## Cl6GaIn, two-dimensional (2D) nanosheet
r²SCAN results
remark: doubtful: the cell and its end members may not have kept one structure
ΔE_mix vs. isostructural 2D InCl3 and 2D GaCl3: 5.195 meV/atom